First-principles data

Compound & Space group & Case & Functional & Remark & Result \\
\hline
2H-WS₂ & - & substitutional Cu impurity at the W site & DD-RSH-CAM & - & Cu–S nearest-neighbour bond length for charge 0 2.32 Å; Cu displacement from the ideal lattice site, charge state 0 0.34 Å; Cu–S nearest-neighbour bond length for charge -1 2.34 Å; Cu displacement from the ideal lattice site, charge state -1 0.37 Å; Cu–S nearest-neighbour bond length for charge -2 2.31 Å; Cu displacement from the ideal lattice site, charge state -2 0.32 Å \\
non-crystalline GeO₂ & - & reaction Ge-O + H2 → Ge-H + H-O of one molecule with one Ge-O bond, scission of a representative 1.74 Å bond, with 4 O around the attacked germanium and 2 Ge subtending 126° at the leaving oxygen & PBE0-D3(BJ) on r²SCAN+rVV10 geometries & a learned potential made the glass; reducing the cations instead may be far more favourable & calculated Eg(Γ) at the transition state 5.01 eV; calculated Γ-point band gap of the product supercell 5.77 eV \\
a-SiO₂ (4.1 Si-CH₃/nm²) & - & O atom (in C3H6O2; bonded to H and C; donating an H bond to O) of reacted EtCOOH (turned into C4H9O2 (with CH3 from the slab, on Si)), 0.69 nm⁻² coverage & HSE06 ΔSCF on r²SCAN+rVV10 geometries & its lab check passed, but had no case like this; one small patch, and a learned potential made the glass; other products may be lower & EB(O 1s) (adsorbate-free surface E_vac = 0, calibrated to one experimental line) 537.91 eV; XPS chemical shift of O 1s from the substrate component 0.63 eV \\
dissociative ionization channel e⁻ + [MgF₂]2(g) → MgF₂⁺(g) + MgF₂(g) + 2 e⁻ & - & - & ωB97M-V//ωB97X-D3(BJ) & not checked against measurements & thermochemical threshold Eth(0 K) 15.15 eV \\
polar orthorhombic Hf₀.₅Zr₀.₅O₂ containing Sn on 6.25% of cation sites and uncompensated V_O on 1.56% of O sites & - & zero external stress, one Hf₁₅Zr₁₅Sn₂O₆₃ SQS supercell, one domain, index 1 for the long axis and 3 for the polar axis, pointing along P relative to fluorite & DFT-LDA & not checked against measurements & stiffness matrix element C44 86 GPa; stiffness matrix element C55 89 GPa; stiffness matrix element C66 124 GPa \\
gaseous OsO & - & name: osmium monoxide & B2GP-PLYP-D3(BJ)//ωB97X-D3(BJ) & a ground state's spin is unsure; lacks the spin-orbit correction & vertical IE 9.15 eV \\
single Li atom on freestanding 1H-MoSe₂ monolayer with one Se vacancy in the top Se layer & - & landing site for approach from below & r²SCAN+rVV10 & - & Bader charge on the Li atom 0.90 e; Hirshfeld spin population of Li, N↑ − N↓ 0.00 μB; total magnetization 1 μB; closest Li–Se distance 2.47 Å \\
dangling bond on a germanium atom with two Ge and one O nearest neighbors, in the vicinity of the GeO₂/Ge(001) interface & - & 0.9 Å into the Ge from interface 1, total charge +1, reaction: Ge-H + H on an anion → bare Ge + H2 & r2SCAN meta-GGA & one path at one site in one model; the reactants have a lower arrangement; only H's modes are counted; not checked against measurements & zero-point energy of the transition state minus that of the reactant state, with hydrogen -0.127 eV; ZPE correction to the forward barrier (D) -0.090 eV; zero-point shift of the backward barrier, protium -0.006 eV; zero-point vibrational energy correction to the reverse activation barrier, deuterium isotope -0.004 eV; zero-point vibrational energy (ZPVE) correction to the energy of reaction, with H -0.121 eV; ΔE_ZPE (reaction, D) -0.086 eV \\
isolated neutral He–Y atom pair & - & zero of energy at infinitely separated atoms, lowest electronic state obtained & scalar-relativistic r²SCAN & not checked against measurements & interaction energy at a separation of 1.3 Å 7.319 eV; interaction energy at a separation of 1.4 Å 4.912 eV; interaction energy at a separation of 1.5 Å 3.292 eV; interaction energy at a separation of 1.6 Å 2.217 eV; interaction energy at a separation of 1.8 Å 1.057 eV; interaction energy at a separation of 2 Å 0.574 eV \\
amorphous oxide with a metal composition of In:Ga:Zn = 5:1:6 & - & O atom (bonded to 2 In and 1 Ga; 3.05 Å from the defect) at an O vacancy (charge 0; the missing O was bonded to 3 In; nearest metals In at 1.3 Å, In at 2.2 Å, In at 3.0 Å, Zn at 3.3 Å and In at 3.3 Å) & HSE06 on r²SCAN geometries & such values missed their lab check; a learned potential made the glass; includes a lasting rearrangement of the glass & NQCC C_Q for ¹⁷O 6.27 MHz \\
bare Ir(111) slab & - & C atom (in C6H18N3Si; bonded to 3 H and N; C-N 1.45 Å) of reacted SiH(NMe2)3 (split into C6H18N3Si (on Ir) and H (on Ir)), 0.98 nm⁻² coverage & PBEsol ΔSCF on r²SCAN+rVV10 geometries & not checked against measurements; other products may be lower; the hole is probably overscreened in this small cell & C 1s core-electron binding energy shift (ΔCEBE) from C attached to 3 H and one N in gaseous (Me2N)3SiH, with the substrate's pre-adsorption work function φ added 0.16 eV \\
O_i in a supercell of amorphous Al₂O₃ between TiN(001) electrode slabs & - & interface 1, 1.9 Å from the electrode's surface plane, 8.6×10¹³ /cm² & DFT (PBEsol) & one site in one model; the defect moves or rebonds away from this site; includes a wider rearrangement of the stack; not checked against measurements & defect formation energy, EF set by the metal electrode, μ from the total energy of the O₂ molecule -4.77 eV \\
the aqueous reaction H2O2 + GeCl2(OH)(OGeH3) → GeCl2(OH)(OOH) + GeH3(OH) & - & undissociated molecules at 1 mol/L in pure water, no explicit solvent & DLPNO-CCSD(T)/CBS//B3LYP-D4 plus ωB97M-V/SMD solvation & checked against only a few measurements & G(products) − G(reactants) at 25 °C 25.3 kJ/mol \\
amorphous In-Ga-Zn oxide (In:Ga:Zn = 1:1:4) & - & O atom (bonded to 4 Zn; 3.90 Å from the defect) at interstitial H (charge +1; as a hydroxyl; nearest metals Zn at 2.3 Å, Zn at 2.4 Å, Zn at 2.5 Å, Zn at 2.6 Å and In at 2.7 Å) & LAK on r²SCAN geometries & such values missed their lab check; a learned potential made the glass & NQCC C_Q for ¹⁷O 1.12 MHz \\
HF-induced Si–Si bond scission in the silicon model cluster Si(SiH₃)₂(OH)–SiH₃ in the aqueous phase & - & 1 further explicit water, etchant at 1 mol/L, associative path & ωB97M-V/C-PCM//B3LYP-D4 & this method missed its lab check; no saddle was found, so a constrained structure stands in for it & Gibbs free energy of TS2 (Si–Si cleavage and H transfer) relative to the separated reactants at 25 °C 153.5 kJ/mol \\
gaseous CoCp(CO)2 & - & name: dicarbonyl(cyclopentadienyl)cobalt & B2GP-PLYP-D3(BJ)//ωB97X-D3(BJ) & the double hybrid and the other functionals disagree; an electronic state is unsure & vertical IE 8.43 eV \\
Pb₂ZrTiO₆ & #160 & substitutional H impurity at the O site, site 9b, coordination 1 Ti + 1 Zr, d_avg = 2.05 Å & r²SCAN with HSE06 band edges + a polaron self-interaction correction & a charge may not be stable; such peaks were too low in GaN; this method missed its lab check on levels & free-to-bound emission peak (radiative hole capture, initial q = 0) 2.36 eV \\
L21 Ni₂VGa & - & structure optimized with r2SCAN & r2SCAN meta-GGA & the lattice has imaginary phonons at 295 K in one or more functionals & Fermi velocity averaged over the Fermi surface 2.95 ×10⁵ m/s \\
Be-substituted polar orthorhombic ZrO₂ with Be on 3.12% of cation sites and 1.56% of the O sites vacant to compensate it & - & film orientation (001), biaxial strain +2%, alloy model: one Zr₃₁BeO₆₃ SQS, domain state: single, tensor axes: 1 = long axis, 3 = P direction from the fluorite reference & DFT-LDA & not checked against measurements & out-of-plane d33,f of a substrate-clamped film -9.34 pm/V \\
isolated neutral Cl–Cu atom pair & - & spin treatment: unrestricted, state: lowest found & scalar-relativistic r²SCAN & - & ⟨S²⟩ at 0.5 Å 0.00; ⟨S²⟩ at 0.6 Å 0.00; ⟨S²⟩ at 0.7 Å 0.00; ⟨S²⟩ at 0.8 Å 0.00; ⟨S²⟩ at 0.9 Å 0.00; ⟨S²⟩ at 1 Å 0.00 \\
the gas-phase ligand exchange Nb(CH3O)5 + SiH2Cl2 → Nb(CH3O)4Cl + SiH2ClOCH3 & - & - & r²SCAN-D4//ωB97X-D3(BJ) & not checked against measurements; a lower saddle may exist & enthalpy of the singlet transition state for step 2 of 2 relative to the separated reactants at 298 K -35.5 kJ/mol \\
isolated neutral Kr–In atom pair & - & zero of energy at infinitely separated atoms, lowest electronic state obtained & scalar-relativistic r²SCAN & not checked against measurements & interaction energy at a separation of 2.2 Å 2.722 eV; interaction energy at a separation of 2.4 Å 1.359 eV; interaction energy at a separation of 2.6 Å 0.659 eV; interaction energy at a separation of 2.8 Å 0.299 eV; interaction energy at a separation of 3 Å 0.118 eV; interaction energy at a separation of 3.25 Å 0.018 eV \\
amorphous oxide with a metal composition of In:Ga:Zn = 1:1:2 & - & O atom (bonded to 2 In and 2 Zn; 2.94 Å from the defect) at interstitial H (charge -1; as a hydroxyl; nearest metals Zn at 2.3 Å, Zn at 2.5 Å, Zn at 2.6 Å, In at 2.9 Å and Zn at 2.9 Å) & r2SCAN meta-GGA & such values missed their lab check; a learned potential made the glass; it may ionize in a larger cell; metals trap two of the electrons, and in HSE06 such forms are almost never as stable as charge +1; includes a lasting rearrangement of the glass & NQCC C_Q for ¹⁷O -2.48 MHz; EFG tensor asymmetry 0.54 \\
B-doped (202̄1)[12̄10] symmetric tilt GB in hcp Ru & - & Γ = 1/0.72 atoms/nm² & r2SCAN meta-GGA & only its sign was checked against measurements; the host has moments that may be an artifact & ΔW_sep per solute atom (Rice-Wang), as-cleaved solute site, negative for embrittlement 0.23 eV; change in ideal work of separation per area, solute remaining where cleavage leaves it 0.05 J/m^2 \\